First-principles data

formula, space group, system, method, remark, result
Sb₆S₂Te₇(100) slab, C2/m, d_slab = 8.3 Å, PET-MAD-S 1.6+D3(BJ) (machine-learned potential), -, γ_surf 0.32 J m-2
AuGaTe₂, Ibam, "2D sheet, layer count 2", rev-vdW-DF2, -, harmonic mean of the directional hole effective masses 0.171 m₀
Ag₈Zn₂Ga, -, "(001) slab, thickness ≈ 12 Å, indices referred to the ordered cell, Au substituted for the outermost Ag", DFT (LDA), -, DOS within ~0.2 eV of EF 0.352 states/eV per atom
ordered Mg₀.₅Cd₀.₅S₀.₅Se₀.₅, Cm, -, PET-OMAD-S (machine-learned potential), -, average volume per atom 25.3 A^3/atom
Ti12Al4C7P, P-6m2, far pair, DFT-r2SCAN, -, d_min(P–P) 6.699 Å
Hf₂Ni₁₂P₇, P6̄, -, DFT-PBEsol, -, DOS within ~0.4 eV of EF 0.477 states/eV per atom
Mg6PtAg2, P-3m1, "(10-11) surface, 14.7 Å film", DFT-HSE06, -, calculated band-gap energy 0.00 eV
LaV₆Sn₆(101̄1) slab, P6/mmm, d_slab = 12.7 Å, BLYP, -, work function Φ 3.78 eV
Au₈Sn(001) slab, I4/mmm, d_slab = 8.2 Å, DFT-PBEsol, doubtful, DOS within ~0.2 eV of EF 0.277 states/eV per atom
YbAg₂Si₂(100) slab, I4/mmm, d_slab = 6.2 Å, DFT-r2SCAN, doubtful, DOS within ~0.2 eV of EF 1.688 states/eV per atom
Mg₂CoBr₆, P3̄1m, "2D sheet, 1 ML", r2SCAN+rVV10, -, mean distance to the closest neighbouring atom 2.613 Å; vertical height h between the lowest and highest atoms 2.953 Å; lattice parameter a 6.560 Å
hexagonal perovskite CsVCl₃(112̄0) slab, -, d_slab = 7.2 Å, HSEsol, not the ground state, electron affinity χ 1.66 eV
TaRhAl2, P4/mmm, "(110) surface, 8.3 Å film", DFT-HSE06, -, work function Φ 4.34 eV
PtInF6, C2/m, "sheet, 1 layer", PET-MAD-S 1.6 (machine-learned potential), doubtful: it includes the strain energy of another functional's geometry, ΔEf -1.91 eV atom⁻¹
NbWMo2C2, P21, "(001) surface, 18.2 Å film", DFT-r2SCAN, -, work function Φ 3.88 eV
Pd₈Au₂Te(110) slab, C2/m, d_slab = 3.9 Å, r2SCAN+SOC, -, calculated band-gap energy 0.00 eV
BaCo₂Ga₅, Immm, -, DFT-r2SCAN, -, DOS within ~0.2 eV of EF 0.515 states/eV per atom
K₂MgH₄(001) slab, I4/mmm, d_slab = 20.1 Å, SevenNet-0 (machine-learned potential), -, γ_surf 0.11 J m-2
Zr3IrRhAuZn3, P3, "neutral Zn vacancy, 27-atom cell, from the pure elements", PET-OMat-S (machine-learned potential), -, ΔEf 1.49 eV
TiNb7, I4/mmm, "Cr substituting for Nb (site 2 of 3), 1 in 28", DFT-HSE06, -, DOS within ~0.4 eV of EF 1.201 states/eV per atom
Bi2O2Te, I4/mmm, "Rh substituting for Bi, 1 in 10", DFT (LDA), -, DOS within ~0.4 eV of EF 0.492 states/eV per atom; near-EF spin polarization -10.27 %; total spin magnetic moment of the cell 1.219 Bohr magnetons; highest spin moment of any atom 0.523 Bohr magnetons
Ag2CuSbS4, I-42m, -, optPBE-vdW, "doubtful: the average over energy may be far from the value at the Fermi level itself, and can even change the other way", DOS within ~0.4 eV of EF 0.218 states/eV per atom
V₂PtNi₈(100) slab, C2/m, d_slab = 12.4 Å, DFT-PBEsol, -, work function Φ 4.81 eV
BaPd₂Al₅, Immm, -, PET-MAD-S 1.6 (machine-learned potential), -, ΔEf -0.64 eV atom⁻¹